First-principles data

Compound, Symmetry, System, Functional, Result
Hf3Se2, I4/mmm, "scheme: MBD-FI, parts: layers", the tool for HSE06 with many-body dispersion, "E_exf (HSE06, no dispersion) 0.0 meV/Å²"
Cu₂ZnGeTeS₃, #1, carriers: electrons, HSE06 hybrid DFT, HSE06 conduction-band effective mass in the light-mass direction 0.25 m_e; HSE06 electron effective mass along the heaviest direction 0.33 m_e; assured HSE06 electron DOS effective mass 0.20 m_e; HSE06 Fermi surface complexity factor for electrons 1.2; assured HSE06 conduction-band complexity factor 0.9; minimum same-k energy spacing from the lowest conduction band to the next near the conduction band minimum in HSE06 1.08 eV
monoclinic LuOF, -, -, r2SCAN+rVV10, magnetization M 0.00 Bohr magnetons per atom
ScTi₂N₂, #71, -, r2SCAN+DMFT at 600 K with no U on the anions, ratio of DMFT to DFT optical spectral weight up to 0.5 eV 93 %; DMFT luminous transmittance of a 10 nm thick film 32 %; DMFT solar absorptance of a flat metal surface 49 %; DMFT absorption coefficient at 633 nm 47.8 per μm; reflectivity at 633 nm (DMFT) 44 %; paramagnetic gap from the DMFT optics calculation 0.0 eV
Li₅Ni₃N₃, #189, -, r2SCAN meta-GGA, absolute reflectance anisotropy between polarizations at 633 nm 63 points; average interband ε2 from 800 to 2500 nm 3.1; mean absorption cross section per unit volume of a small sphere in water at wavelengths from 700 to 1350 nm 4.5 μm² per μm³; mean absorption cross section per unit volume of a small sphere in water at wavelengths from 400 to 700 nm 17.4 μm² per μm³
Li₃Bi₂(BO₃)₃, #14, -, r2SCANh, electronic dielectric constant 3.69; minimum optical phonon frequency at q = 0 -9 1/cm; highest zone-centre phonon wavenumber with the longitudinal-optical (LO) correction 1432 1/cm
In₂Zr₅N₃, #166, -, r2SCAN meta-GGA, mass density 7.39 g/cm3; decomposition energy (negative if stable) 15 meV per atom; cohesive energy 6.11 eV/atom; total density of states (TDOS) at EF 0.41 per eV per atom
Na₂PdP, #63, (310) slab, GGA-PBEsol, surface energy γ 0.55 J m-2